GGA-PBE predicts that an isolated sheet of AsSbSeTe2 has a conduction band minimum below the vacuum level of 4.28 eV. GGA-PBEsol gives an isolated sheet of molybdenum tungsten sulfide (MoW3S8) a conduction band minimum below the vacuum level of 3.96 eV. GGA-PBEsol gives an isolated sheet of WSSe (+2% in-plane biaxial strain) (remark: doubtful) a conduction band minimum below the vacuum level of 4.30 eV. rev-vdW-DF2 predicts that an isolated sheet of tungsten vanadium molybdenum oxide (WV2MoO10) (+1% in-plane biaxial strain) has a conduction band minimum below the vacuum level of 5.69 eV.